Simulation summary

Crystal, Case, Functional, Remark, Result
V_O defect in the interface region of Al₂O₃ on Si(001), "defect 5.4 Å deep in amorphous Al₂O₃ from its interface (no. 1) with the top surface of (001)-oriented Si, at a site bound to 4 Al", hybrid DFT (HSE06), one site in one model, "net spin moment (charge state 0) 0.00 μB; shortest distance across the vacancy, Al-Al (charge state 0) 2.70 Å"
O vacancy with added F near the interface of orthorhombic Hf0.5Zr0.5O2(100) on amorphous SiO2, offset 0.3 Å from interface no. 1 toward the interior of the orthorhombic Hf₀.₅Zr₀.₅O₂, hybrid DFT (HSE06), one site in one model, "net spin moment (charge state 0) 1 μB; length of the F atom's shortest bond, to Si (charge state 0) 1.663 Å; intrinsic atomic orbital (IAO) charge of the F atom (charge state 0) -0.48 e; largest Hirshfeld spin of one atom, on Zr (charge state 0) 0.69 μB"
"a C dangling bond (backed by three Si, a C adatom over a second-layer C) with added H near the interface of SiO2 on the polar faces of 4H-SiC (model 2)", "0.4 Å into the amorphous SiO2 from interface 1, the Si face, (0001), of 4H-SiC against SiO2", hybrid DFT (HSE06), one site in one model, net spin moment (charge state 0) 0.00 μB
SiO2 on Si(001), "Si dangling bond (backed by three Si, a model of the Pb1 centre) with added O near the interface, 0.7 Å into the Si from interface 2", hybrid DFT (HSE06), one site in one model, "net spin moment (charge state -1) 0.00 μB; length of the O atom's shortest bond, to Si (charge state -1) 1.551 Å; intrinsic atomic orbital (IAO) charge of the O atom (charge state -1) -0.99 e"
Se interstitial impurity inside a free-standing trigonal-prismatic (2H) MoSe₂ monolayer, -, hybrid DFT (HSE06), "the same atoms are lower as another defect; such sites, shapes and spins missed their lab check", net spin moment (charge +2) 0.0 μB; net spin moment (charge +1) 1 μB
O vacancy near the amorphous HfO₂/amorphous InGa₃Zn₂O₈ interface, "2.6 Å deep in the a-InGa₃Zn₂O₈ layer measured from interface 2, bonded to 1 Ga, 1 In and 1 Zn", hybrid DFT (HSE06), one site in one model, "net spin moment (charge state 0) 0.00 μB; shortest distance across the vacancy, Zn-In (charge state 0) 2.76 Å"
an O vacancy with added S near the interface of amorphous Al2O3 on amorphous InGaZnO4, 0.2 Å into the amorphous InGaZnO4 from interface 1, hybrid DFT (HSE06), one site in one model, "net spin moment (charge state 0) 0.00 μB; length of the S atom's shortest bond, to Ga (charge state 0) 2.204 Å; intrinsic atomic orbital (IAO) charge of the S atom (charge state 0) -0.60 e"
O_i point defect near the interface of a-Al₂O₃ on a-InGaZn₄O₇, "a-InGaZn₄O₇, distance to interface 2: 0.6 Å, bonded neighbors at q = 0: 1 In, 1 O, 1 Zn, at q = -2: 1 Al, 2 In, 1 Zn", hybrid DFT (HSE06), one site in one model, "net spin moment (charge state -1) 1 μB; length of the O atom's shortest bond, to Al (charge state -1) 1.892 Å; intrinsic atomic orbital (IAO) charge of the O atom (charge state -1) -0.85 e; largest Hirshfeld spin of one atom, on O (charge state -1) 0.62 μB"